At the rev-vdW-DF2 level, BH2I(a) → BH2(a) + I(a) on the Mo(321) facet (remark: not checked against measurements) shows a ΔE_r (each adsorbed species calculated separately) of -1.37 eV.
According to r2SCAN+rVV10//rev-vdW-DF2, the dissociation of adsorbed Hf(NH)Br into adsorbed HfNBr and H on the Hf/N-terminated HfN(100) surface (remark: this method puts whole depositions too far uphill; the program warned about an electronic state) has a ΔE_r (each adsorbed species calculated separately) of 0.28 eV.
According to optB88-vdW//rev-vdW-DF2, the reaction SiCl2SiCl3* → SiCl3* + SiCl2* on Si-terminated NbSi2(10-12) (remark: not checked against measurements) has a ΔE_r (each adsorbed species calculated separately) of -0.29 eV.
At the RPBE//r2SCAN+rVV10 level, the reaction SiHCl(g) → SiHCl* (addition to dangling bonds; the Si atom bridges the two sites) at the two atoms of the upper terrace's last dimer (bare Si and bare Si) on clean Si(001)-2×1 with rebonded SB steps (4.73 nm² cell) (remark: not checked against measurements; the steps were kept buckled, though a level form with spins is lower in some methods) shows a product energy referenced to the separated reactants of -2.49 eV.
According to r2SCAN+rVV10//rev-vdW-DF2, the Ti(CH3)* + H* → Ti* + CH4* step on the Al-terminated (110) facet of Al3Ti (remark: this method puts whole depositions too far uphill) has a ΔE_r (each adsorbed species calculated separately) of 0.15 eV.
According to rev-vdW-DF2, the elementary step W(CH3)4* + * → W(CH3)3* + CH3* on W(110) (remark: this method puts whole depositions too far uphill) has a ΔE_r (each adsorbed species calculated separately) of -0.65 eV.
At the optB88-vdW//rev-vdW-DF2 level, the reaction Ta(N(CH3)2)3(NH)* → Ta(N(CH3)2)3N* + H* on N-terminated ε-TaN(10-11) (remark: this method puts whole depositions too far uphill) shows a ΔE_r (each adsorbed species calculated separately) of -0.71 eV.
According to rev-vdW-DF2, the surface reaction HF(ads) → F(ads) + H(ads) on Al-terminated Al3Ta(110) (remark: not checked against measurements) has a ΔE_r (each adsorbed species calculated separately) of -1.32 eV.
At the rev-vdW-DF2 level, the surface reaction MoCl(ads) → Mo(ads) + Cl(ads) on Si-terminated Mo5Si3(110) (remark: this method puts whole depositions too far uphill) shows a ΔE_r (each adsorbed species calculated separately) of 0.59 eV.
At the RPBE//rev-vdW-DF2 level, cyclo[C(C)CHCHCHCH]_ads → cyclo[C(C)CCHCHCH]_ads + H_ads at the rhodium (211) surface (remark: not checked against measurements) shows a ΔE_r (each adsorbed species calculated separately) of 0.58 eV.
At the RPBE//rev-vdW-DF2 level, the reaction AlH(CH3)2Cl* → AlH(CH3)2* + Cl* on Al-terminated γ-TiAl(110) (remark: this method puts whole depositions too far uphill; a bond is so stretched that an adsorbate may be little more than its pieces) shows a ΔE_r (each adsorbed species calculated separately) of 0.04 eV.
According to optB88-vdW//rev-vdW-DF2, CH3CH(CH3)CHC(CH3)CH3(a) → CH3C(CH3)CHC(CH3)CH3(a) + H(a) on the Ru(0001) facet (remark: not checked against measurements) has a ΔE_r (each adsorbed species calculated separately) of -0.48 eV.
According to optB88-vdW//rev-vdW-DF2, the reaction CH3C(O)CHC(CH2)O* + O* → CH2C(O)CHC(CH2)O* + OH* on Ni(111) (remark: not checked against measurements) has a ΔE_r (each adsorbed species calculated separately) of 0.25 eV.
At the rev-vdW-DF2 on r2SCAN+rVV10 geometries level, the reaction Si-N + HF → Si-F + H-N of one molecule with one Si-N bond in Si2N2O (amorphous) (lowest obtained in a survey of bonds of the same type) (remark: the same calculation in r2SCAN+rVV10 missed its lab check on reaction energies; a learned potential made the glass; the attacked bond doesn't fully break) shows a product-state energy with the free molecule plus empty glass as the zero of energy (negative = more stable) of -1.26 eV.
According to RPBE//rev-vdW-DF2, the reaction Sc(Me-amd)* → Sc* + Me-amd* on Sc/Si-terminated ScSi(010) (axes c < a < b) (Me-amd: N,N'-dimethylacetamidinate) (remark: this method puts whole depositions too far uphill; the program warned about an electronic state) has a ΔE_r (each adsorbed species calculated separately) of 0.73 eV.
At the RPBE//rev-vdW-DF2 level, the reaction C2H2* → 2 CH* on Si-terminated tetragonal WSi2(112) (remark: not checked against measurements; the surface itself rearranges) shows a ΔE_r (each adsorbed species calculated separately) of -0.67 eV.
According to rev-vdW-DF2, the dissociation of BHOCH(CH2N(CH3)2)(CH3)* into dmap* and BH* on the Cu(111) surface (dmap: 1-dimethylamino-2-propoxide) (remark: not checked against measurements) has a ΔE_r (each adsorbed species calculated separately) of 1.11 eV.
According to HSE06-D3(BJ)//r2SCAN+rVV10, the reaction [C4H9S]* + Hf(NMe2)4 → NMe2* + [C4H9S]Hf(NMe2)3 (Hf(NMe2)4 = tetrakis(dimethylamido)hafnium) at a full inhibitor layer of butanethiol (bound by BuSH → C4H9S* + H*; 0.7 per nm²) on dehydrated amorphous SiO2 with 1.4 free OH groups per nm² and strained, exposed Si atoms (surface cell area 1.45 nm²) (remark: not checked against measurements; one patch of a glass that a learned potential made; the separated products may be too high; the slab has a lower form) has a reaction energy from the separated reactants to the separated products of -0.21 eV.
At the r2SCAN+rVV10//rev-vdW-DF2 level, the splitting of surface-bound CH3C(CH2)(CH3)NH2 into surface-bound CH3C(CH2)2NH2 and one hydrogen adatom on the (001) face of beta-Mo2N terminated by molybdenum and nitrogen (remark: not checked against measurements) shows a ΔE_r (each adsorbed species calculated separately) of -0.34 eV.
According to r2SCAN+rVV10, the reaction C2H5* → H* + C2H4(g) (β-hydride elimination; the group's β H atom goes to a surface As atom that is bonded to its site) at a threefold atom at the trench's edge and the dimer atom that it bears (Ga-C2H5 and bare As) on otherwise clean GaAs(001)-β2(2×4) (2.55 nm² cell) (remark: not checked against measurements) has an E_rxn to fully separated products of 1.64 eV, a surface reaction energy excluding product desorption of 1.07 eV and an energy of desorption of the gaseous product of 0.57 eV.
At the RPBE//rev-vdW-DF2 level, the reaction CH2NHC* → CH2NC* + H* on Si-terminated CoSi2(111) (remark: not checked against measurements) shows a ΔE_r (each adsorbed species calculated separately) of 0.35 eV.
According to rev-vdW-DF2, the dissociation of adsorbed CH3CHCHC into adsorbed CH3CCHC and H on the Co/Si-terminated CoSi(100) surface (remark: not checked against measurements) has a ΔE_r (each adsorbed species calculated separately) of 0.21 eV.
At the rev-vdW-DF2 level, *RhCl3 + *AlCl2 → *AlCl3 + *RhCl2 on the mixed Al/Rh-terminated RhAl(110) surface (remark: this method puts whole depositions too far uphill) shows a ΔE_r (each adsorbed species calculated separately) of -0.77 eV.
According to RPBE//rev-vdW-DF2, the reaction CoCp2* → Co(Cp)* + (Cp)* on Al/Co-terminated CoAl(110) (remark: this method puts whole depositions too far uphill; the program warned about an electronic state; may include the slab's own magnetism) has a ΔE_r (each adsorbed species calculated separately) of -1.29 eV.
At the rev-vdW-DF2//r2SCAN+rVV10 level, the reaction Ge2H6(g) → GeH3* + GeH3* (dissociative adsorption) at the two atoms of one dimer (bare Si and bare Si) on otherwise H-covered Si0.25Ge0.75(001)-2×1 (2.51 nm² cell) (remark: not checked against measurements; one random arrangement of the alloy; other bonds change too; the product isn't quite the equation's) shows a product energy referenced to the separated reactants of -1.21 eV.
According to RPBE//rev-vdW-DF2, CH2OH(a) → CHOH(a) + H(a) on the Ir(211) facet (remark: not checked against measurements) has a ΔE_r (each adsorbed species calculated separately) of -0.57 eV.
At the ωB97M-V//r2SCAN+rVV10 level, the reaction [C2H5S]* + HfCl4 → Cl* + [C2H5S]HfCl3 at a full inhibitor layer of ethanethiol (bound by EtSH + OH* → C2H5S* + H2O; 3.3 per nm²), less one molecule per cell, on amorphous HfO2 film surface with an areal OH density of 6.7/nm² (surface cell area 1.19 nm²) (remark: not checked against measurements; one patch of a glass that a learned potential made) shows a reaction energy from the separated reactants to the separated products of 0.08 eV.
According to r2SCAN+rVV10, the reaction MoCl5 → MoCl4* + Cl* (with one of the surface's O pulled off it and onto the Mo in the product's settled form, so that the unit has no bond to the surface) on amorphous Al2O3 film surface with an areal OH density of 7.2/nm² (surface cell area 1.11 nm²) (remark: not checked against measurements; one patch of a glass that a learned potential made; other bonds change too; the slab has a lower form) has a ΔE_r for forming the adsorbed products from the non-interacting reactants, with the surface annealed of -3.04 eV.
At the HSE06-D3(BJ)//r2SCAN+rVV10 level, the reaction SnCl4(g) → SnCl3* + Cl* (dissociative adsorption; the two halves go to neighbouring atoms of two dimers in one row) at whichever two nearby dimer atoms give the lowest path (bare Ge and bare Ge) on clean Ge(001) 2×1 (2.56 nm² supercell) (remark: not checked against measurements) shows a product energy referenced to the separated reactants of -2.75 eV.
According to RPBE//rev-vdW-DF2, the surface reaction CHNH2_ads → CNH2_ads + H_ads on C54-type TiSi2(131) terminated by both Si and Ti atoms (axis convention a < b < c) (remark: not checked against measurements) has a ΔE_r (each adsorbed species calculated separately) of 0.25 eV.
At the rev-vdW-DF2 on r2SCAN+rVV10 geometries level, the reaction Si-CH3 + H2S → Si-SH + CH4 of one molecule with one Si-CH3 bond in a-SiCN:H with 39 at.% H (modeled as Si36N22C28H54) (scission of one 1.87 Å bond chosen for its low-lying transition state, with 1 N and 3 C around the attacked silicon and 3 H and 1 Si around the leaving carbon, whose other bonds lie 111°, 111° and 112° from it) (remark: the same calculation in r2SCAN+rVV10 missed its lab check on reaction energies; the glass is a bond-switching model) shows a reaction energy (relative to the gas-phase molecule and pristine glass, by-product in the gas phase, negative if exothermic) of -0.86 eV.
At the HSE06-D3(BJ)//r2SCAN+rVV10 level, the reaction 2 Bi (top layer) → Bi2(g) + a dimer vacancy (desorption of a group V dimer) at the two atoms of one dimer (bare Bi and bare Bi) on clean Si(001)-2×1, strained by +3.0% in its plane, with its top layer of Bi (2.51 nm² supercell) (remark: not checked against measurements; for the first to leave a perfect terrace) shows an E_rxn to fully separated products of 5.85 eV.